Calculated properties

r2SCAN+rVV10 and r2SCAN gives cinnabar (HgS) (P3221, No. 154) (remark: signs depend on the cell's orientation) a piezoelectric constant e11 of 0.28 C m⁻² and a piezoelectric constant e14 of -0.20 C m⁻². DFT (r2SCAN) gives orthorhombic Sr2LaNbN4 (Pmn21, No. 31) a specific heat at constant volume at 298 K of 0.351 J/(g K). HSE06 with spin–orbit coupling predicts that p-type carriers in orthorhombic RbLi2(NH2)3 (Cmcm, No. 63) has a highest power factor normalised by the relaxation time at room temperature of 11 ×10¹⁰ W/(m K² s), a highest power factor normalised by the relaxation time at 600 K of 18 ×10¹⁰ W/(m K² s) and a highest power factor normalised by the relaxation time at 900 K of 24 ×10¹⁰ W/(m K² s). DFT (r2SCAN) gives orthorhombic Fe3Al2Si4 (Cmcm, No. 63) a temperature coefficient of resistivity at room temperature of 0.41 % per K, a resistivity ρ at T = 77 K of 1.6 μΩ-cm, an electrical resistivity ρ at room temperature of a 8 nm wire oriented along the most favourable of the three axes of 9.7 μΩ-cm, a current-weighted electron mean free path at room temperature of 13 nm, a Drude momentum relaxation time at room temperature of 26 fs and an electronic thermal conductivity κe at room temperature estimated using the Wiedemann-Franz law of 40 W/(m·K).